compound & symmetry & system & theory & remark & result & observed \\
\hline
UPt & Cmcm & - & TM & doubtful: a label or description may not fit the structure that was computed & largest spin moment on one atom 1.059 μB & - \\
BaLi4Bi2 & R-3m & - & HSEsol & - & theoretical band gap 0.8 eV & - \\
Mn$_{3}$FePd$_{4}$ & P2/m & - & DFT-r2SCAN & - & magnetic moment 2.1 μB/atom & - \\
Mg$_{2}$ZrPbO$_{6}$ & R3 & - & AM05 & - & formation energy -2.3 eV/atom & - \\
V$_{2}$SSe$_{3}$ & Pmm2 & cell parameters taken from Mo$_{2}$SSe$_{3}$ & rVV10 & - & magnetic moment 0.3 μB/atom & - \\
NaClF$_{6}$ & R-3m & - & BEEF-vdW & - & formation energy -1.1 eV/atom & - \\
SrMg2Ag2 & I4/mmm & - & DFT-r2SCAN & - & density of states within about 0.2 eV of the Fermi level 0.510 states/eV per atom & - \\
Sc2CoGaGe & C2/m & on the lattice of Sc2CoSiGe & DFT-r2SCAN & - & density of states within about 0.2 eV of the Fermi level 0.616 states/eV per atom & - \\
Sc$_{4}$As$_{2}$Se$_{3}$ & C2/m & +3% strain applied along the [010] axis & DFT-HSE06 & - & longest distance from As to its first shell of neighbours 2.671 Å; mean transverse strain -0.670 % & - \\
Ta$_{3}$Co$_{5}$ & Cmmm & -3.6% strain applied along the [010] axis & LAK & - & density of states within about 0.2 eV of the Fermi level 0.782 states/eV per atom & - \\
C46H26Br6N8O12 & P-1 & - & rVV10 & - & theoretical band gap 1.3 eV & - \\
cassiterite (SnO$_{2}$) & - & - & rSCAN & - & energy relative to the Pbca structure -62.81 meV/atom & - \\
Ba$_{3}$Sr$_{5}$Ti$_{8}$O$_{24}$ & P4/mmm & biaxially strained by +1.5% in the (110) plane & DFT-r2SCAN & - & lattice constant a 7.920 Å; lattice constant c 8.008 Å; density 5.347 g/cm³; mean distance to the nearest neighbour 2.117 Å; shortest distance from Sr to its first shell of neighbours 2.736 Å; longest distance from Sr to its first shell of neighbours 2.863 Å & - \\
CuAs2O6 & P-1 & -0.8% uniaxial strain along [010] & HSE06+D3 & - & largest spin moment on one atom 0.723 μB; energy relative to the unstrained cell 0.476 meV/atom; uniaxial stress, positive in tension -1.167 GPa & - \\
Pt$_{3}$Pd$_{4}$ & R3 & - & DFT-PBEsol & - & theoretical band gap 0.0 eV & - \\
VSn$_{2}$PtTe$_{8}$ & P-3m1 & - & r2SCAN+rVV10 & - & formation energy -0.3 eV/atom & - \\
2H-TaS$_{2}$ & P6$_{3}$/mmc & - & HSEsol & - & density of states within about 0.4 eV of the Fermi level 0.528 states/eV per atom & - \\
K$_{3}$TaSe$_{4}$ & I-42m & - & DFT-PBEsol & - & formation energy -1.0 eV/atom & - \\
2H-ScCuO2 & P63/mmc & +1.5% uniaxial strain along [0001], other dimensions held & DFT-r2SCAN & doubtful & hole mass (harmonic mean over directions) 1.919 m_e & - \\
La3MnAlS7 & P63 & moments aligned ferromagnetically & DFT-r2SCAN & - & lattice constant a 10.22 Å; lattice constant c 6.118 Å; density 4.335 g/cm³; mean distance to the nearest neighbour 2.502 Å & La3MnAlS7 (P63): a = 10.224, c = 6.02 Å \\
ZrSn2Te6 & P-3m1 & - & r2SCAN+D3(BJ) & doubtful: two programs disagree under rev-vdW-DF2 & density of states within about 0.2 eV of the Fermi level 0.274 states/eV per atom & - \\
Ga$_{4}$Se$_{3}$S & P6$_{3}$mc & - & rev-vdW-DF2 & - & formation energy -0.6 eV/atom & - \\
bcc Pb & - & +1% [001] uniaxial strain, lateral dimensions fixed & DFT-PBEsol & - & density of states within about 0.2 eV of the Fermi level 0.576 states/eV per atom; mean Fermi velocity 13.40 10⁵ m/s; energy relative to the unstrained cell 0.096 meV/atom; uniaxial stress, positive in tension 0.219 GPa & - \\
ZrRuCoGa & F-43m & - & MACE-MPA-0 (machine-learned potential) & - & longitudinal speed of sound in a polycrystal 5.783 km/s; transverse speed of sound in a polycrystal 3.081 km/s; elastic Debye temperature 417.1 K & - \\
HfPtIn5 & P4/mmm & - & vdW-DF-C09 & - & formation energy -0.2 eV/atom & - \\
WRuCoAl & Pmmm & - & DFT (LDA) & - & magnetic moment 0.4 μB/atom & - \\
Na$_{6}$H$_{2}$ClF$_{3}$ & Cm & - & SevenNet-0 (machine-learned potential) & - & shear modulus (Hill average) 17.22 GPa; Young's modulus (Hill average) 41.98 GPa; Poisson's ratio (Hill average) 0.219; longitudinal speed of sound in a polycrystal 4.756 km/s; transverse speed of sound in a polycrystal 2.852 km/s; elastic Debye temperature 379.3 K & - \\
W$_{2}$CrMn & Fm-3m & cell parameters taken from V$_{2}$CrMn & PBEsol+SOC & - & density of states within about 0.2 eV of the Fermi level 0.767 states/eV per atom; largest spin moment on one atom 0.000 μB & - \\
K$_{2}$HfHF$_{5}$ & Amm2 & P = 16 GPa & DFT-r2SCAN & - & onset of strong absorption (10 per μm) 6.333 eV; reflectance at 589 nm 6.244 %; refractive index at 589 nm 1.666; extinction coefficient at 589 nm 0.000; extinction coefficient at 193 nm 0.266 & - \\
ZrRhPdAg & Pmmm & - & DFT-r2SCAN & - & density of states within about 0.2 eV of the Fermi level 0.203 states/eV per atom; mean Fermi velocity 4.118 10⁵ m/s; shear modulus (Hill average) 80.60 GPa; Young's modulus (Hill average) 210.1 GPa; Poisson's ratio (Hill average) 0.303; longitudinal speed of sound in a polycrystal 5.238 km/s & - \\
Nb$_{4}$CrMoB$_{4}$ & P4/m & - & WC & - & density of states within about 0.2 eV of the Fermi level 0.341 states/eV per atom & - \\
Hg$_{2}$GeSiAs$_{4}$ & P1 & - & DFT-PBEsol & - & formation energy 0.1 eV/atom & - \\